Calculations on the (110) surface of TaHfVC₃ in I4mm, #107 (8.8 Å slab) with SOGGA (remark: doubtful: it includes the strain energy of another functional's geometry) yield a surface energy per unit area of 1.60 J m⁻².
With PBEsol, we obtain for the (100) surface of InPd₂Y₂ in P4/mbm, #127 (3.8 Å slab) a surface energy per unit area of 1.42 J m⁻².
Calculations on the (101̄0) surface of Ag₅Au in P6̄2m, #189 (17.1 Å slab) with HSE06 (remark: doubtful: it includes the strain energy of another functional's geometry) yield a surface energy per unit area of 0.86 J m⁻².
With LDA, we obtain for the (0001) surface of Sc4RhNi2 in R-3m (21.6 Å film) (remark: doubtful: it includes the strain energy of another functional's geometry) a surface energy per unit area of 1.31 J m⁻².